hybrid DFT (HSE06) predicts that Bi4MgO8 in P-1 has an electronic contribution to the dielectric constant of 5.80, a real part of the refractive index of 2.41, a birefringence Δn of 0.203, a normal-incidence reflectance below the band gap of 0.171 and an electronic polarizability α_e of 29.1 Å³ per formula unit.
r2SCAN+rVV10 and r2SCAN gives Sr(OH)2·H2O in Pmc21 (remark: signs depend on the cell's orientation) a piezo coefficient d15 of -2.7 pC/N, a piezo coefficient d24 of -16.0 pC/N, a piezo coefficient d31 of -0.2 pC/N, a piezo coefficient d32 of -3.7 pC/N and a piezo coefficient d33 of 4.9 pC/N.
r2SCAN and r2SCAN+rVV10 gives sulvanite-type Cu3NbTe4 a highest linear electro-optical (Pockels) coefficient of 1.43 pm/V, a largest product of the cubed refractive index and the Pockels coefficient of 41.1 pm/V, a maximum electro-optic figure of merit n³r/ε (ε along the field) of 4.21 pm/V and a real part of the refractive index of 3.066.
DFT (r2SCAN) predicts that BaSr2Hf2O7 in I4/mmm has a distance to the convex hull of 12 meV atom⁻¹, a cohesion energy of 6.71 eV per atom, a volumetric mass density of 7.21 g/cm^3 and a heat of formation with spin-orbit effects included of -3.526 eV per atom.
DFT (r2SCAN) predicts that KNpO2(NO3)3 in C2/c (remark: without LO-TO splitting) has a top zone-centre optical mode of 1571 cm^-1.
HSE06 with spin–orbit coupling gives electrons in Ag2Mo2O7 in P-1 a 900 K Seebeck coefficient when doped to 1e+18 carriers per cubic centimeter of -789 μV/K, a 900 K Seebeck coefficient when doped to 1e+19 carriers per cubic centimeter of -590 μV/K, a 900 K Seebeck coefficient when doped to 1e+20 carriers per cubic centimeter of -392 μV/K and a 900 K Seebeck coefficient when doped to 1e+21 carriers per cubic centimeter of -195 μV/K.
HSE06 with spin–orbit coupling predicts that mobile holes (h⁺) in churchite-(Y) (YPO4·2H2O) (remark: The holes are so heavy that they may hop rather than move in bands, which the calculation assumes) has a (S²σ/τ)_max at T = 300 K of 13 ×10¹⁰ W/(m K² s), a (S²σ/τ)_max at T = 600 K of 18 ×10¹⁰ W/(m K² s) and a (S²σ/τ)_max at T = 900 K of 20 ×10¹⁰ W/(m K² s).
r2SCAN+rVV10 gives MnSbSe2Br in Pnma a 1D u_rms(Mn) at 298 K of 0.125 Å, a 1D u_rms(Sb) at 298 K of 0.121 Å, a 1D u_rms(Se) at 298 K of 0.106 Å and a 1D u_rms(Br) at 298 K of 0.127 Å.